DFT results

HSE06 run on Co2RhFe3 (110) surface (P4/mmm, No. 123), 4.0 Å thin film (remark: doubtful: it includes the strain energy of another functional's geometry) finished: surface energy = 2.47 J/m²